{"compound": "bare TiSi2 (C54) (001)", "system": "pyridine adsorbed, 1.57 nm² cell", "method": "r²SCAN+rVV10", "remark": "the slab has a lower form", "d(C_ads–Si_surf), shortest [Å]": 1.97, "d(N_ads–Si_surf), shortest [Å]": 1.95, "d(N_ads–Ti_surf), shortest [Å]": 2.29, "adsorption-induced elongation of the molecule's longest-stretched C-N bond [%]": 12, "q_Bader of the adsorbed molecule [e]": -1.46}